We ran r²SCAN on Ti diffusion along the Σ3 (111)[1-10] symmetric tilt grain boundary in fcc Ir (remark: this method missed its lab check) and found that its migration barrier of the pair of substitutional Ti and a vacancy on Ir sites (along [1-10]) is 2.56 eV and its migration barrier of the pair of substitutional Ti and a vacancy on Ir sites (along [11-2]) is 2.56 eV.